First-principles data

Within r²SCAN, a nanosheet of Ga₄In₃Al₅Te₂Se₁₀ (remark: doubtful: it includes the strain energy of another functional's geometry) is found to have an enthalpy of mixing from the two-dimensional end members In₄Ga₂TeSe₅ and Al₄Ga₂TeSe₅ of the same structure type of -1.813 meV per atom.